DFT results

| Formula | Symmetry | Functional | Calculated energy band gap [eV] |
|---|---|---|---|
| K3Na2Au3Hf4O12 | C2/m | r2SCAN | 2.63 |
| Sc11Te16 | P2/m | r2SCAN+rVV10 | 0.00 |